Simulation summary

At the DFT-LDA level, magnesium tin sulfide (MgSnS₂) (space group P4/nmm) shows a directionally averaged hole effective mass (harmonic mean) of 0.575 m0.

According to r2SCAN+rVV10, stannous bromide (space group Pnma) (-1.5% uniaxial strain along [001]) (remark: doubtful) has a directionally averaged hole effective mass (harmonic mean) of 0.799 m0.

At the PBEsol+D3 level, C₂₈H₁₂F₄N₄O₂S₂ (space group P1̄) (at 3 GPa) (remark: doubtful: the gap is so narrow that the bands may be inverted) shows a directionally averaged hole effective mass (harmonic mean) of 1.138 m0.

At the DFT-LDA level, SbRhF₆ (space group R3̄) shows a directionally averaged hole effective mass (harmonic mean) of 4.151 m0.

According to DFT (r2SCAN), PbCd₃S₃Se (space group R3m) has a directionally averaged hole effective mass (harmonic mean) of 0.458 m0.

At the vdW-DF3-opt2 level, beryllium silver tin sulfide (BeAg₂SnS₄) (space group I4̄2m) (remark: doubtful: the gap is so narrow that the bands may be inverted) shows a directionally averaged hole effective mass (harmonic mean) of 0.177 m0.

At the DFT-LDA level, lanthanum tantalum niobium oxide (La₂TaNbO₈) (space group C2) (remark: doubtful) shows a directionally averaged hole effective mass (harmonic mean) of 1.928 m0.

According to DFT (PBEsol), H6InGaN2F6 (space group Cm) (-1% biaxial strain in the (001) plane) (remark: doubtful) has a directionally averaged hole effective mass (harmonic mean) of 4.149 m0.

According to HISS, C₁₈H₁₂N₄ (space group P1̄) (at 1 GPa) (remark: doubtful) has a directionally averaged hole effective mass (harmonic mean) of 0.685 m0.

At the DFT (r2SCAN) level, magnesium zirconium titanium oxide (Mg₂ZrTiO₆) (space group R3) (-1.2% biaxial strain in the (11-20) plane) (remark: doubtful) shows a directionally averaged hole effective mass (harmonic mean) of 2.688 m0.

According to r2SCAN+D3(BJ), C₄H₄Cl₂ (space group P1̄) (at 3 GPa) (remark: doubtful) has a directionally averaged hole effective mass (harmonic mean) of 1.906 m0.

At the rev-vdW-DF2 level, TeAsI (space group P2₁/m) shows a directionally averaged hole effective mass (harmonic mean) of 0.496 m0.